Calculated properties

compound; symmetry; case; functional; remark; result
Na3BO3; P2_1/c, #14; holes; r²SCAN + spin-orbit coupling; The holes are so heavy that they may hop rather than move in bands, which the calculation assumes; "(S²σ/τ)_max at T = 300 K 6.8 ×10¹⁰ W/(m K² s); (S²σ/τ)_max at T = 600 K 7.7 ×10¹⁰ W/(m K² s); (S²σ/τ)_max at T = 900 K 6.7 ×10¹⁰ W/(m K² s)"
ilmenite-type TiSnO3; R-3; at 300 K; r²SCAN+rVV10; -; "lattice heat conductivity 11 W/(m K); isotopically pure κph 11 W/(m K); lattice thermal conductivity including grain-boundary scattering (100 nm grains) 4.7 W/(m K); lattice thermal diffusivity αL 5.0 mm²/s; CV/V 2.12 MJ/(m³ K); heat-capacity-weighted anharmonic phonon linewidth as a percentage of frequency 3.2"
AlH2P3O10·2H2O; P2/c, #13; -; r²SCAN+rVV10; without LO-TO splitting; maximum zone-center phonon frequency (no LO-TO splitting) 3722 cm-1
InSbO4; Cmmm, #65; -; DFT-r2SCAN; without LO-TO splitting; maximum zone-center phonon frequency (no LO-TO splitting) 764 cm-1